1. SnPbBr4, 2D sheet: PBE average nearest-neighbour interatomic distance 3.039 Å, distance between the outermost atomic planes 3.349 Å, average distance from Br to its 3 nearest neighbors 3.054 Å
2. NiPdGeSi(010) surface (Pmn2_1, no. 31), 5.5 Å thin film: LDA average nearest-neighbour interatomic distance 2.323 Å, film thickness t from the outermost nuclear positions 4.535 Å, shortest nearest-neighbor distance 2.246 Å
3. GaSc2N3(10-10) surface (P-3m1, no. 164), 5.5 Å thin film: PBE average nearest-neighbour interatomic distance 1.969 Å, film thickness t from the outermost nuclear positions 5.108 Å, shortest nearest-neighbor distance 1.861 Å
4. VNb(010) surface (Cmmm, no. 65), 18.6 Å thin film: PBE average nearest-neighbour interatomic distance 2.659 Å, film thickness t from the outermost nuclear positions 16.27 Å, shortest nearest-neighbor distance 2.623 Å